Calculated properties

Formula & Space group & System & Functional & Remark & Result \\
\hline
lanthanum-doped Hf0.5Zr0.5O2, antipolar orthorhombic phase (Pbca), 12.5% of cation sites doped, 3.12% of oxygen sites vacant as compensation & - & εxx = εyy = 0% referred to the polar phase's (001) plane, this phase's own lowest-energy orientation, one SQS realization, Hf14Zr14La4O62 & PBEsol & not checked against measurements & film energy relative to the polar orthorhombic phase (Pca2_1) film 3.8 meV per formula unit \\
amorphous Ga-Zn oxide (Ga:Zn = 1:2) & - & O atom (bonded to 1 Ga and 2 Zn; 2.71 Å from the defect) at an O vacancy holding one H (charge -1; as H on metal; the missing O was bonded to 4 Zn; nearest metals Zn at 1.8 Å, Zn at 1.8 Å, Zn at 2.0 Å, Zn at 2.2 Å and Ga at 3.1 Å) & r2SCAN & such values missed their lab check; a learned potential made the glass; it may ionize in a larger cell; metals trap two of the electrons, and in HSE06 such forms are almost never as stable as charge +1; the sign means little, as η is near 1 & ¹⁷O quadrupole coupling constant (C_Q) 4.80 MHz; asymmetry ηQ of the quadrupole coupling tensor 0.96 \\
germanium & - & interstitial Ti, at the measured lattice, charge +2, spin 1, about C3v symmetry, nucleus: Ti with 10 Ge at 2.57 to 2.93 Å, part of the defect and with the most spin & HSE06 & transition-metal guests' couplings missed their lab check; much of the isotropic part may be the PAW potential's error; the orbital term is left out, and may be large & ⁴⁷Ti hyperfine matrix eigenvalue with the smallest absolute value 19.2 MHz; intermediate-magnitude principal value of the ⁴⁷Ti hyperfine tensor 19.2 MHz; largest-magnitude principal value of the ⁴⁷Ti hyperfine tensor 27.6 MHz; core contribution to A_iso(⁴⁷Ti) 39.5 MHz \\
cubic magnesium aluminate & Fd-3m & spinel-type structure, shear on the (111) plane in the [1-10] direction, remaining stresses relaxed to zero & r2SCAN & on a k-mesh that may miss the band edges & computed band gap at 17.5% shear strain 5.94 eV; computed band gap at 21% shear strain 5.88 eV; computed band gap at 24.5% shear strain 5.81 eV \\
product adduct in the gas-phase ligand-exchange reaction of GaH(C2H5)2 with BH3 to give GaH2(C2H5) and BH2CH2CH3 & - & calculated as a singlet & PW6B95-D3(BJ)//ωB97X-D3(BJ) & not checked against measurements & H_rel (298 K, separated reactants as zero) -156.7 kJ/mol \\
zircon-type ZrSiO4 & - & vacancy–F defect pair (Vac_O–F_O), at the global minimum of its migration energy profile & r2SCAN & a rival form or path lies close; not checked against measurements & charge-state +1 relaxation volume, Fermi level pinned to the valence band edge -2.7 Å3; relaxation volume ΔV_rel of the +1 charge state, Fermi energy at the conduction band edge 1.8 Å3 \\
polar orthorhombic (Pca21) HfO2 with Mg on 3.12% of the cation sites, compensating vacancies on 1.56% of the O sites and uncompensated vacancies on 1.56% of the O sites & - & stress-free, one quasi-random Hf31MgO62 cell, lowest unconstrained path found for polarization reversal in 32 formula units & HSE06 on r2SCAN+rVV10 geometries & - & computed bandgap (at the transition state) 2.79 eV \\
C in fcc Cu: grain-boundary diffusion, Σ9 (114)[1-10] symmetric tilt & - & - & r2SCAN & this method missed its lab check & energy barrier for interstitial carbon migration parallel to [1-10] 0.77 eV; energy barrier for interstitial carbon migration parallel to [22-1] 1.41 eV \\
hydrogenated amorphous silicon carbide (SiC:H) with 42% H (modelled as Si40C44H60) & - & reaction Si-H + H2S → Si-SH + H2 of one molecule with one Si-H bond, at the bond with the lowest transition state found & rev-vdW-DF2 on r2SCAN+rVV10 geometries & barely checked against measurements; the glass is a bond-switching model; probably about 0.2 eV too low, to judge by coupled cluster on molecules & activation energy relative to the molecule's lowest-energy state next to the bond 1.38 eV \\
Ti2AlC & P63/mmc & interstitial P, most stable site, P next to 3 Al and 6 Ti, P taken from P2 gas & PBEsol on rescaled r2SCAN geometries & not checked against measurements & E_sol (no ZPE) -1.66 eV; heat of solution with the ZPE correction calculated in r2SCAN -1.63 eV \\
gaseous ZnMe(NEt2) & - & name: (diethylamido)(methyl)zinc & G0W0@ωB97X-D3(BJ)//ωB97X-D3(BJ) & not checked against measurements & EB of occupied level 2 (numbered from the HOMO, degenerate levels grouped) 10.1 eV; EB of occupied level 3 (numbered from the HOMO, degenerate levels grouped) 11.4 eV; EB of occupied level 4 (numbered from the HOMO, degenerate levels grouped) 12.0 eV; EB of occupied level 5 (numbered from the HOMO, degenerate levels grouped) 12.2 eV; EB of occupied level 6 (numbered from the HOMO, degenerate levels grouped) 13.1 eV; EB of occupied level 7 (numbered from the HOMO, degenerate levels grouped) 13.6 eV \\
α-cristobalite SiO2(101) with 4.9 single silanols per nm² & - & band of the O-H stretch of OH bonded to Si (the lower in wavenumber of 2 such; 2 modes per cell) at the reacting site after the step O-HfCl3* + Me2NNH2 → O-HfCl2(NHNMe2)* + HCl (earlier: HfCl4 binds at O-H and loses Cl as HCl), 1.6 nm² cell & rev-vdW-DF2 & not checked against measurements; the product may have lower forms & out-of-plane IR intensity per cell 21 km/mol \\
amorphous indium-gallium oxide (3:1 In:Ga) & - & O atom (bonded to 3 In at 2.00 to 2.22 Å), non-defective cell, melt-quench realization 5 & r2SCAN with semicore states & such values missed their lab check; a learned potential made the glass & ¹⁷O quadrupole coupling constant (C_Q) 5.04 MHz \\
surface step CHCCH(ads) → CHC(ads) + CH(ads) on Ni/Si-terminated NiSi(111) with a preadsorbed O coverage of 13.0 nm⁻² & - & supercell area of 1.16 nm² & harmonic transition-state theory on rev-vdW-DF2 & this method missed its lab check on clean surfaces' barriers; the surface itself rearranges; the layer rearranges into a lower form than its reference; the layer has a lower arrangement that the search missed; the barrier may be too high, as the path starts above the reactants' lowest state; counts from the reactant's rearranged layer; the top may be too high, as its layer is in a higher form than the reactant's; may include a further rebuilding of the surface & log10 k_fwd (s⁻¹) at 200 °C -11.1; log10 k_fwd (s⁻¹) at 300 °C -6.8; log10 k_fwd (s⁻¹) at 400 °C -3.8 \\
bare GaAs(110) surface & - & neutral O atom on As's site, 1.35 nm² supercell & r2SCAN+rVV10 & - & mean distance from oxygen in the sixth atomic layer to its bonded host neighbours 2.00 angstrom \\
amorphous indium-gallium oxide (1:2 In:Ga) & - & O atom (bonded to 1 In and 2 Ga; to 2 In and 2 Ga without the defect; 2.51 Å from the defect) at an O vacancy (charge +2; the missing O was bonded to 1 In and 2 Ga; nearest metals Ga at 2.4 Å, In at 2.5 Å, Ga at 2.5 Å, In at 3.1 Å and Ga at 3.6 Å) & r2SCAN & not checked against measurements; a learned potential made the glass; includes a lasting rearrangement of the glass; without the cell's charged background, about 0.2 eV higher per unit of positive charge; with the core hole its sign may differ & ΔEB(O 1s, initial state) with respect to the pristine-film O average 0.88 eV; initial-state O 1s core-level shift (CLS) from the same atom's binding energy in the pristine structure 0.77 eV \\
amorphous indium-zinc oxide (2:1 In:Zn) & - & O atom (bonded to 1 In and 3 Zn; 3.34 Å from the defect) at an O vacancy with one H 3.8 Å away (charge -1; as H on metal; the missing O was bonded to 3 In and 1 Zn; the metals nearest to the vacant site are Zn at 1.8 Å, In at 1.8 Å, In at 2.2 Å, Zn at 2.9 Å and In at 3.2 Å) & r2SCAN & not checked against measurements; a learned potential made the glass; it may ionize in a larger cell; metals trap two of the electrons, and in HSE06 such forms are almost never as stable as charge +1; without the cell's charged background, about 0.2 eV higher per unit of positive charge; with the core hole its sign may differ & ΔEB(O 1s, initial state) with respect to the pristine-film O average 0.26 eV; initial-state O 1s core-level shift (CLS) from the same atom's binding energy in the pristine structure 0.02 eV \\
SiCl2OH adsorbed on Si-terminated Mo3Si(110) precovered with 11.8 O per nm² & - & supercell area of 1.35 nm² & rev-vdW-DF2 & the surface itself rearranges; the layer rearranges into a lower form than its reference & shortest Si-Mo distance (adsorbate Si, surface Mo) 2.55 angstrom; minimum Si-Si bond length between adsorbate and surface 2.81 angstrom; shortest Cl-Si distance (adsorbate Cl, surface Si) 2.33 angstrom; O–H bond distance in the adsorbate 0.97 angstrom; O–Si bond distance in the adsorbate 1.64 angstrom; longest Si-Cl bond length in the adsorbate 2.29 angstrom \\
single Mo atom on freestanding pristine monolayer 1T-PtSe2 & - & - & RPBE on r2SCAN+rVV10 geometries & the same calculation in r2SCAN+rVV10 missed its lab check; may not be converged; at its deepest site the atom has taken the place of one Pt, which it pushed off & binding energy at the most stable site, relative to the free atom (positive = bound) 3.60 eV \\
As2Se3 in the amorphous state & - & one HF molecule & rev-vdW-DF2 on r2SCAN+rVV10 geometries & not checked against measurements; a learned potential made the glass; in some cells a lower path may be missing, or the gas only turns or shifts at the saddle & overall permeation barrier along the optimal minimum-energy path (MEP) through the glass, referenced to the isolated gas species (5-cell median) 0.22 eV; overall diffusion barrier along the optimal minimum-energy path (MEP) through the glass, referenced to the lowest-energy site (5-cell median) 0.66 eV \\
ferroelectric orthorhombic hafnium oxide & - & vacancy–C defect pair (Vac_O–C_O), charge +1, spin 1/2, on the O site with 4 Hf at a mean 2.18 Å and the O site with 4 Hf at a mean 2.18 Å, about C1 symmetry, nucleus: O with 3 Hf at 2.03 to 2.13 Å, 2.78 Å from the atom with the most spin & DD-PBE0 on HSE06 geometries & this charge is never the stable one; the electron may be partly the host's own & ¹⁷O Fermi contact term -12.4 MHz; axial component of the ¹⁷O hyperfine tensor, (A∥ − A_iso)/2 -6.64 MHz; ¹⁷O quadrupolar coupling constant CQ 1.56 MHz; local spin population from Voronoi analysis 0.044 electrons \\
β-Si3N4(10-10) with 4.5 NH2 and 4.5 NH per nm² & - & band of the antisymmetric Hf-N stretch of N bonded to two C and Hf (mixed with the rock of CH3 bonded to N; one mode per cell) at the reacting site after the step N-H* + Hf(NMe2)4 → N-Hf(NMe2)3* + HNMe2, 1.3 nm² cell & r2SCAN+rVV10 & the product may have lower forms; less sure, as it couples to atoms that were held & weight of the assigned motion in the band 32 % \\
cubic Ga7AlAs8 & F-43m & interstitial Zn, ordered alloy & DD-RSH-CAM & a further charge may be stable; a lower state may be missing; this method missed its lab check & highest stable charge state 2 e; lowest stable charge state 0.00 e \\
hexagonal La2O3 & P-3m1 & Ge on La's site next to Ge on La's site, charge 0 & r2SCAN & - & net Bader charge of one oxygen atom located 4.3 Å from the centre of the defect -1.39 e; net Bader charge of one oxygen atom located 4.4 Å from the centre of the defect -1.40 e; net Bader charge of one oxygen atom located 4.5 Å from the centre of the defect -1.40 e; net Bader charge of one oxygen atom located 4.9 Å from the centre of the defect -1.37 e; net Bader charge of one lanthanum atom located 5.0 Å from the centre of the defect 2.10 e \\
4H-SiC & P63mc & Be on Si's site next to P on Si's site, 4H polytype, charge 0, spin 1/2, on the hexagonal site of Si and the quasi-cubic site of Si, about C1 symmetry, nucleus: P with 4 C at 1.78 to 1.84 Å, part of the defect, 4.51 Å from the atom with the most spin & PBEsol on HSE06 geometries & the isotropic part lacks core polarization; in a test radical the isotropic part was over 25% off the all-electron value & isotropic ³¹P hyperfine coupling constant 0.11 MHz; b(³¹P) (A∥ = a + 2b) 0.96 MHz \\
carbon-depositing step CH2C* → CH2* + C* on aluminum-terminated NiAl(100) & - & - & RPBE//rev-vdW-DF2 & not checked against measurements & ΔE_rxn (species adsorbed separately) -0.85 eV \\
free-standing TiO2 in the rutile structure (P42/mnm, (110) slab, thickness = 6 cation layers) & - & 1 Al_Ti and 1 H_i in a bare 2×1 cell of 38 Å², dopants in the first cation layer & r2SCAN+rVV10 & not checked against measurements & effective coordination number averaged over Al sites 4.9; average Al bond length 1.881 angstrom; average atoms-in-molecules (AIM) charge on aluminum 2.50 e; shortest Al–H distance 3.25 angstrom; mean change of the bond vectors well away from the dopants 0.01 angstrom \\
alpha-alumina & R-3c & Cl–Ca defect pair (Cl_O–Ca_Al), charge +1, spin 1/2, about C1 symmetry, nucleus: Al with 6 O at 1.85 to 1.97 Å, 1.87 Å from the atom with the most spin & HSE06 & the isotropic part lacks core polarization & smallest-magnitude principal component of A(²⁷Al) -10.6 MHz; intermediate-magnitude principal value of the ²⁷Al hyperfine tensor -12.6 MHz; largest-magnitude principal value of the ²⁷Al hyperfine tensor -13.3 MHz \\
hydroxylated bixbyite Y2O3(111), with 3.1 bridging OH per nm² & - & surface O atom (bonded to 3 Y, and to Mo of the adsorbate; 0.8 Å below the adsorbate-free surface's top heavy atom) beside reacted MoO2Cl2 (split into ClMoO2 (on O and Y) and Cl (on Y)), coverage 0.52 per nm² & r2SCAN ΔSCF on r2SCAN+rVV10 geometries & its lab check passed, but had no case like this; other products may be lower & EB(O 1s) (adsorbate-free surface E_vac = 0, calibrated to one experimental line) 534.12 eV; O 1s core-level shift with respect to the substrate line 1.23 eV; O 1s BE shift from the substrate line (initial-state part only) 1.22 eV; O 1s core-level shift from the substrate line (final-state part only) 0.01 eV \\
reaction Co(tmeda)Cl2* → Co(tmeda)Cl* + Cl* on Co/Si-terminated CoSi(100) precovered with 10.2 H per nm² & - & 1.56 nm² cell, tmeda: tetramethylethylenediamine & rev-vdW-DF2 & - & cobalt-chlorine distance in the activated complex (bond being broken) 3.03 angstrom; TS imaginary mode frequency with a frozen slab (absolute value) 67 cm-1; net Bader charge of the adsorbate at the transition state -0.34 e; E_ZPE(TS) − E_ZPE(IS) -0.04 eV \\
rutile GeO2 & P42/mnm & Ag on Ge's site, net spin 2 μB at charge -1 and 1 μB at charge -2 & r2SCAN & such values missed their lab check & emission linewidth at 0 K for hole capture by the -2 charge state 0.56 eV \\
non-crystalline In–Ga–Zn oxide with [In]:[Ga]:[Zn] = 2:3:1 & - & O atom (bonded to 2 Ga and 1 Zn; to 2 Ga and 2 Zn without the defect; 2.36 Å from the defect) at an O vacancy (charge 0; the missing O was bonded to 1 In and 2 Ga; nearest metals In at 1.3 Å, Ga at 1.8 Å, Ga at 2.4 Å, In at 3.3 Å and Zn at 3.5 Å) & r2SCAN & such values missed their lab check; a learned potential made the glass & ¹⁷O quadrupole coupling constant (C_Q) 4.81 MHz; asymmetry ηQ of the quadrupole coupling tensor 0.77 \\